Computed values

formula	case	method	remark	result
freestanding (011)-oriented HfO2 thin film 8 cation layers thick, cut from the ferroelectric orthorhombic Pca2_1 phase	polar axis ∥ c, biaxial strain ε = -1.5%, uncapped, P+ and P− faces as in the as-cut film	r2SCAN+rVV10	not checked against measurements; the film left that phase as it relaxed, and what it became depends on the search	mean bond length of oxygen with 3 cation neighbours on the positively polarised face 2.13 Å; average Bader charge on O atoms bonded to 3 cations at the positively polarized surface -1.31 e
m-ZrO2 (111) slab in vacuum (P21/c, 2 cation layers)	H2O uptake: 4 per 49 Å² per face	r2SCAN+rVV10	not checked against measurements	average bond length of 3-fold coordinated surface O 2.12 Å; average Bader charge of surface O_3c -1.31 e; average bond length of 4-fold coordinated surface O 2.19 Å; average Bader charge of surface O_4c -1.35 e; mean OH–cation bond distance for surface OH with 1 cation neighbour 2.13 Å; average Bader charge of surface OH bonded to 1 cation -0.70 e